DFT results

## N at the Σ5 (210)[001] symmetric tilt grain boundary in bcc W, interstitial, 1.11 solute atoms per nm²
r²SCAN results
minimum N-W distance: 2.02 Å
QTAIM (Bader) atomic charge of the N solute: -1.58 e
additional expansion perpendicular to the boundary plane vs. the clean boundary: 0.05 Å